Computed values

Crystal  Symmetry  System  Theory  Result
Ga4Ni3  #12  (001) surface, 4.6 Å thick film  PBEsol  D(E) averaged from about 0.2 eV below to about 0.2 eV above EF 0.565 states/eV per atom
α′-CoFe  -  (110) surface, 12.1 Å thick film  r2SCAN  D(E) averaged from about 0.2 eV below to about 0.2 eV above EF 0.374 states/eV per atom; DOS spin polarization near EF -36.31 %; maximum atom-resolved spin moment 3.106 μ_B
CGe2Si2Sn  #44  (100) surface, 5.8 Å thick film  PBEsol  D(E) averaged from about 0.2 eV below to about 0.2 eV above EF 0.311 states/eV per atom
NbWS4  Pm  sheet, 1 layer  LDA  D(E) averaged from about 0.2 eV below to about 0.2 eV above EF 0.491 states/eV per atom
tantalum diselenide (TaSe2)  #12  nanosheet, 1 monolayer  PBE+D3(BJ)  D(E) averaged from about 0.2 eV below to about 0.2 eV above EF 0.531 states/eV per atom
PbTe3Ti  #160  -  rev-vdW-DF2  D(E) averaged from about 0.2 eV below to about 0.2 eV above EF 0.571 states/eV per atom
ordered NiSb0.5As0.5  #187  (11-20) surface, 11.3 Å thick film  LDA  D(E) averaged from about 0.2 eV below to about 0.2 eV above EF 0.594 states/eV per atom
ordered In0.5Ga0.5Te  #166  (11-20) surface, 6.3 Å thick film  r2SCAN+SOC  D(E) averaged from about 0.2 eV below to about 0.2 eV above EF 0.247 states/eV per atom
MoSe2Te2Zr  #8  -  PBE+D3(BJ)  D(E) averaged from about 0.2 eV below to about 0.2 eV above EF 0.532 states/eV per atom
Al3NiPd  #156  (11-20) surface, 8.1 Å thick film  revPBE  D(E) averaged from about 0.2 eV below to about 0.2 eV above EF 0.388 states/eV per atom
Re2Ta  #139  -  PBE  D(E) averaged from about 0.2 eV below to about 0.2 eV above EF 0.669 states/eV per atom; ⟨vF⟩ 6.381 10⁵ m/s
NiPtSi2  -  film with its surfaces parallel to the (010) planes, film thickness ~11 Å, plane indexed on the ordered lattice  vdW-DF-cx  D(E) averaged from about 0.2 eV below to about 0.2 eV above EF 0.344 states/eV per atom
NiPd  -  film with its surfaces parallel to the (110) planes, approximately 8 Å thick, {100} in cubic notation, with copper replacing the outermost nickel  r2SCAN  D(E) averaged from about 0.2 eV below to about 0.2 eV above EF 0.953 states/eV per atom; DOS spin polarization near EF -63.60 %; maximum atom-resolved spin moment 1.000 μ_B
FeMoGe2  P21  -  PBE  D(E) averaged from about 0.2 eV below to about 0.2 eV above EF 0.769 states/eV per atom; DOS spin polarization near EF -36.05 %; maximum atom-resolved spin moment 1.852 μ_B
FeNi2Pt  #47  (110) surface, 6.3 Å thick film  r2SCAN  D(E) averaged from about 0.2 eV below to about 0.2 eV above EF 0.785 states/eV per atom; DOS spin polarization near EF -64.50 %; maximum atom-resolved spin moment 3.238 μ_B
ε-TiH2  I4/mmm  (101) surface, 5.0 Å film  LDA  D(E) averaged from about 0.2 eV below to about 0.2 eV above EF 0.700 states/eV per atom